Calculated properties

The N$_{\mathrm{O}}$ defect (site 4 of 4) in Ge1 O8 Sn3 [Pmmm, No. 47] (1 in 16) was studied in r²SCAN, where its total spin magnetic moment of the cell equals 1 Bohr magnetons. The neutral Ti$_{\mathrm{Pb}}$ defect (site 1 of 3) in Hf2 O9 Pb3 Ti1 [P3m1, No. 156] (30-atom cell) was studied in HSE, where its total spin magnetic moment of the cell equals 2 Bohr magnetons and its maximum local spin moment equals 1.468 Bohr magnetons.